Computed values

InGaZnO4 in the amorphous phase, Zn atom (bonded to 5 O; 3.91 Å from the defect) at interstitial H (charge -1; as H on metal; nearest metals Zn at 1.6 Å, In at 1.9 Å, Zn at 2.6 Å, Ga at 3.0 Å and In at 3.3 Å) by HSE06 on r²SCAN geometries (remark: such values missed their lab check; a learned potential made the glass; usually not the lowest form at this charge) -> nuclear quadrupole coupling constant C_Q of ⁶⁷Zn 23.5 MHz